Computed values

According to r2SCAN+rVV10, the Bi4As2S3 (0001) surface in P-3m1, #164 (outermost layer S, subsurface Bi) has a Δz of surface S (positive away from the slab center) of 0.00 Å.
At the r2SCAN+U level, the (110) surface of Ba2CoUO6 in Fm-3m (ending in half a plane of O over Ba2CoUO2) shows a Δz of surface O (positive away from the slab center) of -0.21 Å.
According to r²SCAN, the Pd4Fe3 (100) surface in C2/m, #12 (outermost layer Fe, subsurface Pd) has a Δz of surface Fe (positive away from the slab center) of -0.35 Å.
According to r2SCAN+rVV10, the GaCdAgTe3 (010) surface in Cm, #8 (outermost layer GaCdAgTe3, subsurface GaCdAgTe3) has a Δz of surface Ga (positive away from the slab center) of -0.62 Å, a Δz of surface Cd (positive away from the slab center) of -0.62 Å and a Δz of surface Ag (positive away from the slab center) of -0.65 Å.
According to r²SCAN, the MgGeO3 ilmenite (0001) surface (outermost layer Mg, subsurface 3 O) has a Δz of surface Mg (positive away from the slab center) of -0.51 Å.
According to r²SCAN, the Ta5As4 (310) surface in I4/m, #87 (outermost layer As (out of TaAs), subsurface Ta, As, Ta (out of TaAs) and Ta) has a Δz of surface As (positive away from the slab center) of -0.10 Å.
At the r²SCAN level, the (21-1) surface of Y2BiO5 in P21/c (ending in half a plane of Y over 2 O (out of YO2), Bi (out of YBi), 2 O (out of YO2), O, Bi, Y (out of YO2), 2 O, Y (out of YBi), Y (out of YO2), 2 O, O, half a plane of Y and O) shows a Δz of surface Y (positive away from the slab center) of -0.22 Å.
According to r²SCAN, the Pt2B (010) surface in Pnnm, #58 (outermost layer Pt, subsurface B) has a Δz of surface Pt (positive away from the slab center) of -0.13 Å.
At the r²SCAN level, the Ga2PtSc (010) surface in Cmcm, #63 (outermost layer Pt, subsurface 2 Ga) shows a Δz of surface Pt (positive away from the slab center) of -0.32 Å.
According to r²SCAN, the NbGd3O7 (-112) surface in P-1, #2 (outermost layer O, subsurface O and O) has a Δz of surface O (positive away from the slab center) of -0.18 Å.
At the r²SCAN level, the CmPt2 (111) surface in Fd-3m, #227 (outermost layer a half-occupied layer of Pt, subsurface Cm) shows a Δz of surface Pt (positive away from the slab center) of -0.07 Å.
According to r²SCAN, the (010) surface of NaNd2OsO6 in P21/c (ending in O over O) has a Δz of surface O (positive away from the slab center) of -0.18 Å.
According to r2SCAN+rVV10, the NbTe4 (210) surface in P4/mcc, #124 (outermost layer Te, subsurface Te, a half-occupied layer of Te and Te) has a Δz of surface Te (positive away from the slab center) of -0.27 Å.
At the r²SCAN level, the Rh2TaCa (100) surface in P4/mmm, #123 (outermost layer a half-occupied layer of Rh, subsurface CaTa) shows a Δz of surface Rh (positive away from the slab center) of -0.26 Å.
At the r²SCAN level, the (210) surface of rock-salt CaO in Fm-3m (ending in half a plane of CaO over CaO) shows a Δz of surface Ca (positive away from the slab center) of -0.04 Å and a Δz of surface O (positive away from the slab center) of -0.07 Å.
According to r2SCAN+rVV10, the NaCl-type GdTe (110) surface (outermost layer GdTe, subsurface GdTe) has a Δz of surface Gd (positive away from the slab center) of -0.29 Å and a Δz of surface Te (positive away from the slab center) of 0.18 Å.